Calculated properties

Formula	Space group	System	Method	Remark	Result
CaMnCl6 (calcium manganese chloride)	C2, no. 5	neutral Cl-site vacancy (site 2 of 3), 32-atom host supercell	r2SCAN	-	M_tot per cell 13 μ_B; largest atomic spin magnetic moment 3.663 μ_B
intermetallic TiV6Mn2	C2/m, no. 12	(100) surface, t_film = 4.4 Å	r2SCAN	doubtful	work function Φ 3.6 eV
KNaCd2Sb2 (potassium sodium cadmium antimonide)	P-3m1, no. 164	(11-20) surface, t_film = 7.2 Å	r2SCAN	-	computed Eg (direct) 0.358 eV
rhombohedral neodymium oxyfluoride	R-3m, no. 166	(0001) surface, t_film = 13.0 Å	r2SCAN	doubtful: the cell isn't fully relaxed	total magnetic moment per atom 1.0 μB per atom
intermetallic Ca2Au3InAl4	P-4m2, no. 115	-	HSE12s	-	density of states within about 0.4 eV of the Fermi energy 0.361 states/eV per atom
monoclinic Nb6C5	-	Ag dopant on a Nb site (site 2 of 2), substituted fraction x = 1/18	r2SCAN+SOC	-	density of states within about 0.4 eV of the Fermi energy 0.304 states/eV per atom
Y2Sc4Ge3O2	I4/mmm	neutral Ge vacancy (8-fold site), 33-atom cell, from the pure elements	r2SCAN+rVV10	-	defect formation energy 4.2 eV
intermetallic W3Al8	C2/m, no. 12	-	EV93	-	density of states within about 0.4 eV of the Fermi energy 0.208 states/eV per atom